Simulation summary

crystal; case; method; remark; result
otherwise hydrogen-covered (0001) face of 4H-SiC with bilayer steps; "reaction B(CH3)3(g) → B(CH3)2* + CH3* (dissociative adsorption; B(CH3)2 goes to the C atom and CH3 to the Si atom) at an atom of a step's edge and a top atom bonded to it (bare C and bare Si), 2.62 nm² simulation cell"; RPBE//r²SCAN+rVV10; r2SCAN+rVV10 missed its lab check on barriers; "activation energy from the adsorbed state 0.35 eV; ETS relative to separated reactants 0.63 eV; barrier for the reverse reaction 1.76 eV; overall energy barrier (largest rise from any state to a later one) 0.63 eV"
low-cristobalite SiO2(101) with 4.9 single silanol groups per square nanometre; "reaction O-Hf(C5H5)(NMe2)2* → O-Hf(C5H5)(NMeCH2)* + HNMe2 (hydrogen transfer between ligands; following O-H* + HfCp(NMe2)3 → O-Hf(C5H5)(NMe2)2* + HNMe2; the grafted Hf is bonded to one O of the surface), 1.63 nm² simulation cell"; RPBE//r²SCAN+rVV10; not checked against measurements; "energy barrier 1.49 eV; Ea,rev (from adsorbed products) 0.70 eV"